According to r2SCAN+U, Mn₂WF₇ in P1̄ has a maximum on-site magnetic moment of 4.08 Bohr magnetons, a saturation magnetic polarisation Js of 0.00 T and an energy change from FM to the most stable non-FM ordering of -14 meV per magnetic atom.

At the r2SCAN level, V2CoB6 in P6/mmm shows a mean atomic volume of 7.8 Å3/atom.

At the r2SCAN level, AcCdInO₄ in Pmc2₁ shows a total magnetic moment per atom of 0.00 μ_B/atom.

According to PBEsol, gamma-lithium aluminum oxide has a total magnetic moment per atom of 0.00 μ_B/atom.

At the r2SCAN+U level, Rb2HgMnF6 in Fm-3m shows a maximum on-site magnetic moment of 4.18 Bohr magnetons, a saturation magnetic polarisation Js of 0.00 T and an energy change from FM to the most stable non-FM ordering of -18 meV per magnetic atom.

At the r2SCAN level, LiMoO₃ in P1̄ shows a mean atomic volume of 10.5 Å3/atom.

According to r2SCAN, SrZrO3 in P4/mbm has a formation energy from the elements of -3.58 eV atom⁻¹. In experiments on SrZrO3 (Pnma), the formation enthalpy is -1767.3 kJ/mol (298 K).

According to r2SCAN+U, MgVMoO₄ in C222₁ has a density of 4.91 g cm⁻³ and a ΔE vs. competing phases of 3 meV per atom.

At the PBE level, BaLaSb₃ in Fmmm shows a total magnetic moment per atom of 0.00 μ_B/atom.

At the HSE06 level, dysprosium metaborate in P1 (remark: 4f levels left out) shows a theoretical Eg of 7.04 eV.

According to PBE, ordered Hf₀.₅Ti₀.₅NiSi in P2₁/m has a mean atomic volume of 14.0 Å3/atom.

According to r2SCAN+U, RbVTcO5 in C2/c has a total magnetic moment per atom of 0.38 μ_B/atom.